First-principles data

When La2PtAuZn4 (Amm2) is calculated with DFT-r2SCAN, the density of states within about 0.4 eV of the Fermi level is 0.540 states/eV per atom.